First-principles data

Calculations on (CH3)3SiCl* on an otherwise adsorbate-free Mo(110) facet (coverage 0.89 per nm², intact) with r²SCAN+rVV10 (remark: at best metastable, as a reacted form is lower in r2SCAN+rVV10) yield a net Bader charge on the adsorbate of -0.06 e and a work function change on adsorption of -1.17 eV.
Calculations on CHCHCHC(CH)CHC/Ru(0001) with rev-vdW-DF2 yield a net Bader charge on the adsorbate of -1.41 e, a work function change on adsorption (one adsorbate per 1.02 nm²) of -0.74 eV and a highest harmonic wavenumber of the adsorbate of 3058 cm-1.
Calculations on H2(ads) on Rh(111) precovered with cyclopentadienyl (Cp) groups at 2.5 per nm² (1.57 nm² cell) with rev-vdW-DF2 (remark: an adsorbed state may be short-lived) yield a net Bader charge on the adsorbate of -0.03 e, a work function change on adsorption of -0.04 eV and a highest harmonic wavenumber of the adsorbate of 2074 cm-1.
With r²SCAN+rVV10, we obtain for 1,3-butadiene adsorbed on α-cristobalite SiO2(101) with 4.9 single silanols per nm² (coverage 0.61 per nm², intact) a net Bader charge on the adsorbate of 0.05 e and a vacuum level shift on adsorption of -0.24 eV.
Calculations on CH3C(CH)O/Ir(211) with rev-vdW-DF2 yield a net Bader charge on the adsorbate of -0.39 e, a work function change on adsorption (one adsorbate per 1.09 nm²) of -0.78 eV and a highest harmonic wavenumber of the adsorbate of 3058 cm-1.
Calculations on CH3C(CH)NC(CH3)(O)O/Cu(111) with rev-vdW-DF2 yield a net Bader charge on the adsorbate of -1.64 e, a work function change on adsorption (one adsorbate per 0.9 nm²) of -0.62 eV and a highest harmonic wavenumber of the adsorbate of 3065 cm-1.
Calculations on SiH3(NEt2) adsorbed on hydroxylated monoclinic HfO2(-111), with 2.3 terminal OH and 2.3 bridging OH per nm² (coverage 0.76 per nm², intact) with r²SCAN+rVV10 yield a net Bader charge on the adsorbate of 0.28 e and a vacuum level shift on adsorption of -0.25 eV.